We ran HSE on a substitutional Pd impurity at the Al site in aluminium nitride (charge 0, spin 3/2, about C3v symmetry, nucleus: Pd with 4 N at 2.08 to 2.10 Å, part of the defect and with the most spin) and found that its N↑ − N↓ in the atom's Voronoi cell is 1.425 electrons, its site-projected net spin of s character (PAW sphere) is -0.006 electrons, its site-projected net spin of p character (PAW sphere) is 0.061 electrons, its d-orbital spin population in the atom's PAW sphere is 1.232 electrons and its f component of the site's PAW-sphere spin magnetisation is 0.002 electrons.
When a substitutional Si impurity at the O site in cubic scandium sesquioxide is calculated with G0W0 from r²SCAN + r²SCAN relaxation energies (remark: an unsure finite-size correction; the host's gap may be too narrow; the carriers probably lie mostly on the host's atoms; not converged with the cell's size; not checked against measurements), the charge-state transition level (4+/3+) referenced to the VBM is 3.98 eV.